First-principles data

| crystal | symmetry | case | functional | result | expt. |
|---|---|---|---|---|---|
| fcc Ni | - | substitutional iron, 1-in-27 replacement | DFT-PBE | cell parameter a 3.522 angstrom; doped-site bond distance d_avg, averaged over the 12 nearest neighbours 2.483 angstrom; lattice volume change on a per-atom basis 0.210 % | - |
| ordered InP0.5As0.5 | Cm | tin replacing indium (site 6 of 6), dopant: Sn, 16.7% | DFT-PBE | cell parameter a 22.45 angstrom; b-axis lattice constant 4.348 angstrom; c 7.488 angstrom; doped-site bond distance d_avg, averaged over the 4 nearest neighbours 2.672 angstrom; lattice volume change on a per-atom basis 2.535 % | - |
| CoZn4O5 | Immm | - | DFT-PBE | cell parameter a 3.033 angstrom; b-axis lattice constant 4.341 angstrom; c 15.34 angstrom; density 6.585 g/cm^3; mean nearest-neighbour distance 2.152 angstrom; mean nearest-neighbour (NN) distance of zinc for a coordination number of 6 2.163 angstrom | - |
| CeMo2CSi2 | Cmmm | lutetium replacing cerium, at a (110) biaxial strain of +1% (ordered structure's axes), site fraction 1/4 | DFT-PBEsol | cell parameter a 5.851 angstrom; b-axis lattice constant 5.974 angstrom; c 5.351 angstrom; doped-site bond distance d_avg, averaged over the 2 nearest neighbours 2.586 angstrom; lattice volume change on a per-atom basis -0.313 % | - |
| Sc6GaTe2 | P-62m | - | DFT-r2SCAN | cell parameter a 7.681 angstrom; c 3.970 angstrom; density 4.868 g/cm^3; mean nearest-neighbour distance 2.880 angstrom; mean nearest-neighbour (NN) distance of scandium for a coordination number of 11 3.179 angstrom | - |
| NiAuCu2In2 | P3m1 | - | DFT-PBEsol | cell parameter a 4.380 angstrom; c 5.411 angstrom; density 11.31 g/cm^3; mean nearest-neighbour distance 2.618 angstrom; minimum interatomic distance 2.574 angstrom | - |
| SnSi | I-4m2 | - | DFT-PBE | cell parameter a 5.359 angstrom; c 3.043 angstrom; density 5.579 g/cm^3; mean nearest-neighbour distance 2.785 angstrom; minimum interatomic distance 2.785 angstrom | - |
| ordered Al0.5Ga0.5Sb | P3m1 | - | DFT-PBEsol | cell parameter a 4.324 angstrom; c 7.124 angstrom; density 4.899 g/cm^3; mean nearest-neighbour distance 2.652 angstrom; mean nearest-neighbour (NN) distance of aluminum for a coordination number of 4 2.659 angstrom | - |
| ordered MgGe0.5Si0.5N2 | Pc | - | DFT-PBE | cell parameter a 5.125 angstrom; b-axis lattice constant 6.583 angstrom; c 5.420 angstrom | - |
| L21 MnCo2Si | - | platinum replacing cobalt, 1-in-16 replacement | DFT-PBEsol | cell parameter a 5.601 angstrom; doped-site bond distance d_avg, averaged over the 8 nearest neighbours 2.510 angstrom; lattice volume change on a per-atom basis 2.257 % | - |
| MnIrSi | Pnma | - | DFT-PBE | cell parameter a 6.038 angstrom; b-axis lattice constant 3.857 angstrom; c 7.239 angstrom; density 10.85 g/cm^3; mean nearest-neighbour distance 2.443 angstrom; minimum interatomic distance 2.356 angstrom | - |
| gamma-TiCu | P4/nmm | - | DFT-PBEsol | cell parameter a 3.083 angstrom; c 5.840 angstrom; density 6.668 g/cm^3; mean nearest-neighbour distance 2.569 angstrom; minimum interatomic distance 2.531 angstrom | a = 3.12, c = 5.92 Å (B11); TiCu (amorphous): density 6.25 g/cm³ |
| PbZnS2 | R3m | bromine replacing sulfur (3-fold site), 1-in-14 replacement | r2SCAN+rVV10 | cell parameter a 3.876 angstrom; c 22.31 angstrom; doped-site bond distance d_avg, averaged over the 3 nearest neighbours 2.700 angstrom; lattice volume change on a per-atom basis 2.010 % | - |
| MgCdZn2S4 | R3m | - | DFT-PBEsol | cell parameter a 3.917 angstrom; c 38.64 angstrom | - |
| InAlAsP | Pmm2 | - | DFT-PBEsol | cell parameter a 4.067 angstrom; b-axis lattice constant 4.094 angstrom; c 5.770 angstrom | - |
| ordered Hf0.25Zr0.25Ti0.5S2 | Pm | - | DFT-PBEsol | cell parameter a 6.390 angstrom; b-axis lattice constant 3.648 angstrom; c 9.854 angstrom | - |